* Cu(111) (clean surface), reaction Hf(OtBu)4 → Hf(OtBu)3* + OtBu* (Hf(OtBu)4 = tetrakis(tert-butoxo)hafnium) at a full inhibitor layer of pyridine (bound by pyridine → C5H4N* + ½ H2; 4.7 per nm²), less one molecule per cell,, 1.48 nm² surface unit cell, gas-phase pressure of 10 Pa: transition-state theory on r²SCAN+rVV10 (remark: not checked against measurements; a surface atom is drawn up, over an unknown barrier; from a constrained structure, not a true saddle; with estimated vibrations) log₁₀ of the Arrhenius prefactor for the surface reaction starting from the adsorbed state, in s⁻¹, at 250 °C 12.7, log10 of the first-order rate constant for reaction of the adsorbed species, in s⁻¹, at 250 °C -21.6
* Ca-Hf codoped zincblende GaN with 25% and 25% of the cations replaced, respectively, σ = 0, single SQS configuration, Ga24Ca12Hf12N48: r²SCAN+rVV10 average Bader charge per Ga atom 1.59 e, average Bader charge per Hf atom 2.27 e, average Bader charge per Ca atom 1.44 e, average Bader charge per N atom -1.73 e
* low-density amorphous structure of InGaZnO4 at 5.24 grams per cubic centimetre, O atom (bonded to 1 In, 1 Ga and 2 Zn; 2.55 Å from the defect) at an O vacancy (charge 0; the missing O was bonded to 1 In, 1 Ga and 2 Zn; nearest metals Ga at 1.5 Å, In at 1.9 Å, Zn at 2.4 Å, Zn at 2.5 Å and Zn at 3.6 Å): DFT (r2SCAN) (remark: such values missed their lab check; a learned potential made the glass) ¹⁷O QCC (C_Q) 3.86 MHz, asymmetry parameter of the nuclear quadrupole interaction 0.54
* aqueous-phase [TiO(C2H4O2)(H2O)4]2+, distorted octahedral, singlet, ligand bound by 1 carboxyl O, protonated at carboxyl O; ligand, in any protonation state: acetate: ωB97M-V/SMD//B3LYP-D4 with no outer waters orbital energy of the HOMO -11.518 eV, lowest unoccupied MO energy (orbital may be spatially diffuse) -0.198 eV, solvation free energy (continuum model) -889.6 kJ mol⁻¹, total dipole moment (COM origin) 8.17 D